Computed values

HSE06 run on GaN, cadmium–manganese defect pair (Cd_Ga–Mn_Ga), charge +1, spin 1, about Cs symmetry, nucleus: Mn with 4 N at 1.74 to 1.83 Å, part of the defect and with the most spin (remark: transition-metal guests' couplings missed their lab check; the orbital term is left out, and may be large) finished: isotropic ⁵⁵Mn hyperfine coupling a = -71.6 MHz, axial ⁵⁵Mn hyperfine coupling b (A∥ = a + 2b) = -15.1 MHz